DFT results

PBEsol on HSE06 geometries run on rutile GeO2, iron atom occupying a germanium lattice site, charge +1, spin 3/2, about D2h symmetry, nucleus: Ge with 6 O at 1.87 to 1.97 Å, 3.47 Å from the atom with the most spin, mean of 4 alike (remark: not a gapped ground state in this method; the sign means little, as η is near 1) finished: ⁷³Ge quadrupolar coupling constant = -17.5 MHz
r²SCAN on HSE06 geometries run on 4H-SiC (P63mc), Ge on Si's site next to vanadium (V, which isn't a vacancy) on Si's site, 4H polytype, charge 0, spin 1/2, on the hexagonal site of Si and the quasi-cubic site of Si, about Cs symmetry, nucleus: Ge with 4 C at 1.95 to 1.97 Å, part of the defect, 3.14 Å from the atom with the most spin finished: ⁷³Ge quadrupolar coupling constant = -7.64 MHz, integrated spin magnetization in the atom's Voronoi volume = -0.001 electrons
HSE06 hybrid DFT run on cubic Y2O3 (Ia-3), Ge on Y's site next to Ge on Y's site, charge +1, spin 1/2, on the Y site with 6 O at a mean 2.28 Å and the Y site with 6 O at a mean 2.28 Å, about C1 symmetry, nucleus: Ge with 4 O at 1.77 to 1.81 Å, part of the defect, 3.89 Å from the atom with the most spin (remark: this charge is never the stable one) finished: ⁷³Ge quadrupolar coupling constant = 29.0 MHz, asymmetry parameter of the electric-field-gradient (EFG) tensor = 0.09, integrated spin magnetization in the atom's Voronoi volume = 0.001 electrons
HSE06 hybrid DFT run on C (Fd-3m), Ge on C's site next to Mg on C's site, charge +1, spin 1/2, about Cs symmetry, nucleus: Ge with 4 C at 1.85 to 2.35 Å and 1 Mg at 2.25 Å, part of the defect, 2.45 Å from the atom with the most spin finished: ⁷³Ge quadrupolar coupling constant = -64.6 MHz, asymmetry parameter of the electric-field-gradient (EFG) tensor = 0.08, integrated spin magnetization in the atom's Voronoi volume = -0.015 electrons, s-orbital spin population in the atom's PAW sphere = -0.007 electrons, integrated p spin density inside the atomic PAW sphere = -0.022 electrons, atomic d spin population ρd (PAW sphere) = 0.021 electrons